According to DD-r2SCANH with spin-orbit coupling, CsCu3Ge4Si3S12 [P-43n, No. 218] has a calculated Eg of 3.4 eV.

At the r2SCAN+U level, the (100) surface of MnTiO4 [P21/m] (on: anion) shows an anion-site hydrogen adsorption energy ΔE_ads of -0.92 eV.